DFT results

crystal & space group & functional & remark & result \\
\hline
rhombohedral GaB$_4$AsSb$_4$ & R3m, no. 160 & r2SCAN meta-GGA & - & m$_h$* (harmonic average over directions) 0.207 mₑ \\
monoclinic ordered Mg$_{0.2}$Cd$_{0.4}$Hg$_{0.4}$Te & C2/m, no. 12 & DFT-LDA & - & calculated bandgap 0.0 eV \\
C2Cl6Br5SeTa & Cmc21 & rVV10 & doubtful & conduction-band effective mass 1.84 mₑ \\
monoclinic Cu$_2$CdSiS$_2$Te$_2$ & C2, no. 5 & HSE06 hybrid DFT & - & calculated bandgap 1.6 eV \\